Calculated properties

At the DFT-HSE06 level, interstitial Ti in diamond cubic Si [Fd-3m] (charge +2, spin 1, about C3v symmetry, nucleus: Si with 4 Si at 2.34 to 2.47 Å and 1 Ti at 2.48 Å, 2.48 Å from the atom with the most spin, mean of 3 alike) shows a net spin on the atom (in its Voronoi cell) of 0.019 electrons, a net s spin on the atom (in its PAW sphere) of -0.004 electrons, a net p spin on the atom (in its PAW sphere) of -0.014 electrons and a net d spin on the atom (in its PAW sphere) of 0.012 electrons.

According to rev-vdW-DF2, SiI adsorbate on Si-terminated RhSi(011) with the MnP structure (lattice axes b < a < c) (remark: some starts fell apart, so it may be short-lived) has a net Bader charge on the adsorbate of 0.29 e, a work function change on adsorption (one adsorbate per 1.58 nm²) of 0.05 eV and a highest harmonic wavenumber of the adsorbate of 409 cm-1.